Task: estimate the r²SCAN+D3(BJ)-ATM result for a Ga dopant on a Sn site in Ag5InSn (P4/mmm, No. 123) (1/4 substitution) (remark: doubtful).
Answer: substitution energy 0.10 eV